Computed values

r2SCAN + spin-orbit coupling predicts that electrons in InGa7Sb8 [F-43m] (remark: The undoped crystal's own electrons and holes change the coefficient by 10 μV/K or more up to 10¹⁸ per cm³ at 600 K and up to 10¹⁹ at 900 K, and the second set's often at heavier doping and lower temperature too. Those values hang on the gap, and on giving electrons and holes the same relaxation time. r2SCAN usually makes a gap too narrow. HSE06 gives these bands a gap of 0.42 eV) has a thermopower at 300 K for a doping level of 1e+18 cm⁻³ of -69 μV K⁻¹, a thermopower at 300 K for a doping level of 1e+19 cm⁻³ of -80 μV K⁻¹ and a thermopower at 300 K for a doping level of 1e+20 cm⁻³ of -78 μV K⁻¹.

r2SCAN + spin-orbit coupling gives conduction-band electrons in PtGe2Te2Se2 [#12] (remark: The undoped crystal's own electrons and holes change the coefficient by 10 μV/K or more up to 10¹⁸ per cm³ at 300 K, up to 10¹⁹ at 600 K and up to 10²⁰ at 900 K, and the second set's often at heavier doping and lower temperature too. Those values hang on the gap, and on giving electrons and holes the same relaxation time. r2SCAN usually makes a gap too narrow. HSE06 gives these bands a gap of 0.40 eV) a thermopower at 300 K for a doping level of 1e+18 cm⁻³ of -203 μV K⁻¹, a thermopower at 300 K for a doping level of 1e+19 cm⁻³ of -139 μV K⁻¹, a thermopower at 300 K for a doping level of 1e+20 cm⁻³ of -109 μV K⁻¹ and a thermopower at 300 K for a doping level of 1e+21 cm⁻³ of -48 μV K⁻¹.

r2SCAN + spin-orbit coupling predicts that mobile holes (h⁺) in PbCaBa [#62] (remark: The undoped crystal's own electrons and holes change the coefficient by 10 μV/K or more up to 10¹⁹ per cm³ at 600 K and up to 10²⁰ at 900 K, and the second set's often at heavier doping and lower temperature too. Those values, of which some even have their sign reversed, hang on the gap, and on giving electrons and holes the same relaxation time. r2SCAN usually makes a gap too narrow. HSE06 gives these bands a gap of 0.38 eV) has a thermopower at 300 K for a doping level of 1e+18 cm⁻³ of 541 μV K⁻¹, a thermopower at 300 K for a doping level of 1e+19 cm⁻³ of 351 μV K⁻¹, a thermopower at 300 K for a doping level of 1e+20 cm⁻³ of 160 μV K⁻¹ and a thermopower at 300 K for a doping level of 1e+21 cm⁻³ of 33 μV K⁻¹.

HSE06 + spin-orbit coupling gives electrons in Ag2MgGeSe4 [I-4] a thermopower at 300 K for a doping level of 1e+18 cm⁻³ of -258 μV K⁻¹, a thermopower at 300 K for a doping level of 1e+19 cm⁻³ of -97 μV K⁻¹ and a thermopower at 300 K for a doping level of 1e+20 cm⁻³ of -27 μV K⁻¹.